formula; case; theory; remark; ⁷³Ge quadrupolar coupling constant [MHz]; local spin population from Voronoi analysis [electrons]
α-quartz germanium dioxide; Mg_Ge defect, charge +2, spin 2, about C1 symmetry, nucleus: Ge with 4 O at 1.72 to 1.82 Å, 4.24 Å from the atom with the most spin; DD-PBE0 on HSE06 geometries; "a lower, rearranged state exists; the ground state is unsure"; -40.5; -0.008
aluminum nitride (AlN); (Ge_Al–S_N) defect complex, charge +1, spin 1/2, about Cs symmetry, nucleus: Ge with 3 N at 1.90 to 1.91 Å and 1 S at 2.34 Å, part of the defect and with the most spin; PBEsol on HSE06 geometries; this charge is never the stable one; 9.78; 0.313